[hybrid DFT (HSE06)] NaYTiO4 (Pbcm, No. 57): calculated lowest direct bandgap = 4.16 eV, calculated band gap with SOC = 4.16 eV
[hybrid DFT (HSE06)] InOsO4 (P2_1/c, No. 14): calculated energy band gap = 1.71 eV
[DFT (r2SCAN)] full-Heusler Fe2MnSi(110): energy of oxygen adsorption with the regularized-restored SCAN (r²SCAN) functional = -1.56 eV, energy of nitrogen adsorption with the regularized-restored SCAN (r²SCAN) functional = -1.63 eV, r²SCAN adsorption energy difference ΔE_N* − ΔE_O* = -0.066 eV
[hybrid DFT (HSE06)] Ag18Bi5IrSe18 (P1, No. 1): calculated energy band gap = 0.79 eV
[DFT (r2SCAN)] Ca4Pd3Cu (Pmm2, No. 25), nitrogen interstitial (N(i)): lattice volume expansion due to a single nitrogen interstitial = -4.6 Å^3, change in total magnetic moment of the cell on adding one N atom = 0.00 μ_B
[DFT (r2SCAN)] ScHf2Ga3(116) (Imm2, No. 44): energy of nitrogen adsorption with the regularized-restored SCAN (r²SCAN) functional = -2.16 eV
[DFT (PBEsol)] Y3Au2 (P4/mbm, No. 127): net magnetic moment μ = 0.00 Bohr magnetons per atom
[r2SCAN+rVV10] Na2VO3 (Pnma, No. 62): bulk elastic modulus = 75 GPa
[DFT (r2SCAN)] ZrVCo (Amm2): ρ_calc = 7.43 g cm⁻³, formation energy ΔE_cp relative to the most competing phases = 61 meV per atom, cohesion energy = 5.18 eV per atom, Fermi-level density of states = 0.79 per eV per atom
[G0W0@r2SCAN, with the vacuum from r2SCAN] Na2GeTeO6(0001) (P-31c, No. 163): EA (G0W0) = 0.80 eV, ionisation potential of the most stable crystal face from one-shot GW = 6.77 eV
[DFT (r2SCAN)] K(HF)(H2PO4) (P21/c): formation energy per atom = -1.93 eV per atom
[r2SCAN for the defects, against the other code's G0W0 band edges] Sn3GeO8 (Immm): p-type doping limit above the G0W0 VBM = 1.26 eV, n-type doping limit below the G0W0 CBM = -2.11 eV